{"formula": "Ta3W13", "sg": "Amm2", "case": "Hf substituting for Ta (next to 2 Ta and 6 W), 1 in 6", "xc": "PBEsol", "substitution energy [eV]": 0.40}
{"formula": "trigonal Co2AlSi2", "sg": "P-3m1, No. 164", "case": "gold-on-aluminum substitution (AuAl), site fraction 1/6", "xc": "SCAN+rVV10", "density of states within about 0.4 eV of the Fermi level [states/eV per atom]": 0.365}
{"formula": "Sn3Ge13", "sg": "Cm", "case": "neutral Ge vacancy (site 4 of 9), 32-atom cell, Sn-rich", "xc": "PET-OMat-S (machine-learned potential)", "formation energy [eV]": 2.13}
{"formula": "Mg2Zn2CdO5", "sg": "Imm2", "xc": "PBEsol", "electron effective mass [m_e]": 0.22}
{"formula": "tetragonal Ga3Al4P2As5", "sg": "I-4m2, No. 119", "xc": "HSE06", "theoretical widest gap near the Fermi level [eV]": 2.034, "theoretical gap between filled and empty levels [eV]": 2.034}
{"formula": "(100)-oriented orthorhombic Ba2Cu3O5 surface", "sg": "Cmmm, No. 65", "case": "film 7.9 angstroms in thickness", "xc": "HSE06", "work function [eV]": 4.37}
{"formula": "monoclinic PtAuAg10", "sg": "Cm, No. 8", "xc": "EAM (force field)", "shear modulus (Hill average) [GPa]": 33.98, "Young's modulus (Hill average) [GPa]": 92.15, "highest zone-centre vibration of the computed cell [cm⁻¹]": 186.0, "energy of mixing from AuAg5 and PtAg5 in the Amm2 structure [meV/atom]": 12.30, "Poisson's ratio (Hill average)": 0.356, "longitudinal speed of sound in a polycrystal [km/s]": 3.537}
{"formula": "(100)-oriented orthorhombic Cu2SiS3 surface", "sg": "Imm2, No. 44", "case": "film 10.9 angstroms in thickness", "xc": "LDA", "electron affinity [eV]": 4.66}
{"formula": "tetragonal FeCo2InN", "sg": "P4/mmm, No. 123", "case": "phosphorus-on-nitrogen substitution (PN), site fraction 1/6", "xc": "HSE06", "net spin moment of the cell [μB]": 26.67, "largest spin moment on one atom [μB]": 2.519}
{"formula": "YPo", "sg": "Fm-3m", "xc": "PET-MAD-S 1.6 (machine-learned potential)", "elastic constant C11 [GPa]": 120.3, "elastic constant C12 [GPa]": 15.35, "elastic constant C44 [GPa]": -2.41}
{"formula": "triclinic Pt5Se8Te2", "sg": "P-1, No. 2", "case": "sulfur-on-selenium substitution (SSe) (site 1 of 4), site fraction 1/16", "xc": "r2SCAN", "remark": "doubtful: it includes the strain energy of another functional's geometry", "substitution energy [eV]": 0.00}
{"formula": "(110)-oriented tetragonal HfTiMoNi surface", "sg": "P4mm, No. 99", "case": "film 9.0 angstroms in thickness", "xc": "PBEsol", "surface energy [J/m2]": 2.28}
{"formula": "monoclinic Ge4SSe3", "sg": "P2_1/m, No. 11", "case": "isolated sheet, 3 ML", "xc": "r2SCAN+rVV10", "electron affinity [eV]": 3.61}
{"formula": "(11-20)-oriented trigonal In2Al2P3As surface", "sg": "P3m1, No. 156", "case": "film 8.1 angstroms in thickness", "xc": "r2SCAN", "surface energy [J/m2]": 0.70}
{"formula": "(100)-oriented tetragonal Sn4GeTe5 surface", "sg": "I4, No. 79", "case": "film 14.7 angstroms in thickness", "xc": "HSE06", "surface energy [J/m2]": 0.20}
{"formula": "(11-20)-oriented trigonal BaFeTeO6 surface", "sg": "P312, No. 149", "case": "film 5.1 angstroms in thickness", "xc": "HSE06", "largest spin moment on one atom [μB]": 3.023}